Calculated properties

Crystal, System, Method, Remark, Result
clean ruthenium (10-10) surface, "ordered monolayer of the carboxylic acid C9H18O2 (R-COOH → RCOO* + ½ H2, R = octyl), 3.49 molecules per nm², 2 per cell", BEEF-vdW on rev-vdW-DF2 geometries, not checked against measurements, "reaction energy per molecule (from the uncoated surface and the gas, negative if favourable) -2.01 eV; work function of the uncoated surface 4.95 eV"
"hydroxylated rutile SnO2(110), with 4.7 terminal OH and 4.7 bridging OH per nm²", "ordered monolayer of the aminosilane C16H37NSi (O-H* + R-SiMe2(NMe2) → O-SiMe2R* + HNMe2, R = dodecyl), 2.33 molecules per nm², 1 per cell", BEEF-vdW on rev-vdW-DF2 geometries, not checked against measurements; sensitive to the slab's thickness, "reaction energy per molecule (from the uncoated surface and the gas, negative if favourable) -1.36 eV"